First-principles data

Pd5Sn2 (Ibam) / r²SCAN / absorptive part of the interband relative permittivity at 0.5 eV 92 / absorptive part of the interband relative permittivity at 0.75 eV 45 / absorptive part of the interband relative permittivity at 1 eV 23 / absorptive part of the interband relative permittivity at 1.25 eV 17 / absorptive part of the interband relative permittivity at 1.5 eV 15 / absorptive part of the interband relative permittivity at 2 eV 16